## SiH4 adsorbed on the PF3-precovered (2.6 nm⁻²), Ni/Si-terminated NiSi(111) surface, 1.16 nm² cell
rev-vdW-DF2 results
longest Si-H bond length within the adsorbate: 1.51 Å

## Si3H8(ads) on Si-terminated t-MoSi2(112) (I precoverage = 5.6 nm⁻²), 1.24 nm² cell
rev-vdW-DF2 results
remark: the surface itself rearranges; the search may have missed a lower arrangement of the layer
longest Si-H bond length within the adsorbate: 1.50 Å
longest Si-Si bond length within the adsorbate: 2.36 Å